## Pb₃Te₄ (space group No. 166)
r2SCAN+rVV10 results
average volume per atom: 33.9 Å³ per atom

## KSiHS (space group Pnma)
HSE results
calculated band gap E_g: 2.12 eV